Calculated properties

## MoPt4(110) surface (space group I4/mmm), 5.8 Å film
r²SCAN+SOC results
density of states within about 0.2 eV of the Fermi level: 1.170 states/eV per atom

## FeCo3Pd2(11-20) surface (space group P3m1), 6.5 Å film
LDA results
density of states within about 0.2 eV of the Fermi level: 1.140 states/eV per atom
spin polarisation near the Fermi level: -62.97 %
largest spin moment on one atom: 3.065 μB

## YPd2Si2, (100) slab, about 8 Å thick, with Au for the outermost Pd
HSE06 results
remark: doubtful
density of states within about 0.2 eV of the Fermi level: 0.374 states/eV per atom

## NbCu2 (space group I4/mmm)
vdW-DF3-opt2 results
density of states within about 0.2 eV of the Fermi level: 0.724 states/eV per atom
mean Fermi velocity: 5.650 10⁵ m/s

## LaAlGe2(001) surface (space group Cmcm), 4.7 Å film
PBEsol results
remark: doubtful
density of states within about 0.2 eV of the Fermi level: 0.423 states/eV per atom

## Ir3Cu2 (space group R-3m)
optB88-vdW results
density of states within about 0.2 eV of the Fermi level: 0.931 states/eV per atom

## Y5GeTe4(001) surface (space group I4/m), 9.0 Å film
r²SCAN+rVV10 results
density of states within about 0.2 eV of the Fermi level: 0.442 states/eV per atom

## V3W2Al(110) surface (space group P4/mmm), 8.8 Å film
PBEsol results
density of states within about 0.2 eV of the Fermi level: 0.935 states/eV per atom

## rutile vanadium dioxide(110) surface (space group P4_2/mnm), 6.4 Å film
r²SCAN+D3(BJ)-ATM results
density of states within about 0.2 eV of the Fermi level: 0.157 states/eV per atom
spin polarisation near the Fermi level: 100 %
largest spin moment on one atom: 0.903 μB

## SrNiCu2Ga4 (space group R-3m), (10-10) surface, 4.7 Å film
BEEF-vdW results
remark: doubtful
density of states within about 0.2 eV of the Fermi level: 0.404 states/eV per atom

## Ge4C(110) surface (space group C2/m), 7.2 Å film
BEEF-vdW results
density of states within about 0.2 eV of the Fermi level: 0.202 states/eV per atom

## La2SnSe5, (100) slab, about 12 Å thick (on the ordered crystal's own axes)
rev-vdW-DF2 results
density of states within about 0.2 eV of the Fermi level: 0.132 states/eV per atom

## USiSe (space group I4/mmm)
HSE06 results
density of states within about 0.2 eV of the Fermi level: 0.190 states/eV per atom
spin polarisation near the Fermi level: 22.97 %
largest spin moment on one atom: 1.868 μB

## Pd4Te(110) surface (space group P-42_1c), 15.2 Å film
r²SCAN+SOC results
density of states within about 0.2 eV of the Fermi level: 0.731 states/eV per atom

## ordered MoSi0.5Ge1.5(010) surface (space group Cm), 4.9 Å film
LDA results
density of states within about 0.2 eV of the Fermi level: 0.535 states/eV per atom

## RhCu5, (010) film, about 7 Å thick, with Ag for the outermost Cu
HSE06 results
density of states within about 0.2 eV of the Fermi level: 0.304 states/eV per atom

## HfZr3CN3(110) surface (space group P4mm), 6.9 Å film
HISS results
density of states within about 0.2 eV of the Fermi level: 0.179 states/eV per atom

## NiAuIn2(11-20) surface (space group P-3m1), 4.2 Å film
PBEsol results
density of states within about 0.2 eV of the Fermi level: 0.588 states/eV per atom

## Hf2TaSe3Te3 (space group Cm)
LDA results
density of states within about 0.2 eV of the Fermi level: 0.408 states/eV per atom

## Zr4GeC2As (space group P-6m2)
LDA results
density of states within about 0.2 eV of the Fermi level: 0.373 states/eV per atom

## Sr2Ag2Ga(100) surface (space group C2/c), 10.0 Å film
r²SCAN+rVV10 results
density of states within about 0.2 eV of the Fermi level: 0.587 states/eV per atom

## HfZrNb2N4 (space group P3m1), (11-20) surface, 7.6 Å film
HSEsol results
density of states within about 0.2 eV of the Fermi level: 0.336 states/eV per atom

## Pd4Al(001) surface (space group P2_13), 13.2 Å film
MS-B86bl results
density of states within about 0.2 eV of the Fermi level: 0.612 states/eV per atom

## Nb2Ru, (001) slab, about 10 Å thick
PBEsol results
density of states within about 0.2 eV of the Fermi level: 1.510 states/eV per atom

## FeRhAl2 (space group P4/mmm)
optB88-vdW results
density of states within about 0.2 eV of the Fermi level: 0.681 states/eV per atom
mean Fermi velocity: 3.212 10⁵ m/s
spin polarisation near the Fermi level: -45.83 %
largest spin moment on one atom: 0.335 μB

## YRhGa(010) surface (space group Pnma), 6.4 Å film
HSE06 results
density of states within about 0.2 eV of the Fermi level: 0.332 states/eV per atom

## Y2CoAl (space group P4/mmm), (110) surface, 9.6 Å film
r2SCAN results
density of states within about 0.2 eV of the Fermi level: 0.642 states/eV per atom
spin polarisation near the Fermi level: -15.75 %
largest spin moment on one atom: 1.645 μB

## Pt3Cu2(0001) surface (space group R-3m), 10.8 Å film
HSE06 results
density of states within about 0.2 eV of the Fermi level: 0.311 states/eV per atom

## HfTaC2(001) surface (space group P4/nmm), 9.0 Å film
HSE06 results
density of states within about 0.2 eV of the Fermi level: 0.219 states/eV per atom

## Ag3Al(11-20) surface (space group P-6m2), 4.3 Å film
AM05 results
remark: doubtful
density of states within about 0.2 eV of the Fermi level: 0.543 states/eV per atom

## HfTiCu3 (space group P4/nmm)
r2SCAN results
density of states within about 0.2 eV of the Fermi level: 0.470 states/eV per atom

## InSnSb (space group P3m1), (11-20) surface, 8.6 Å film
r2SCAN results
remark: doubtful
density of states within about 0.2 eV of the Fermi level: 0.265 states/eV per atom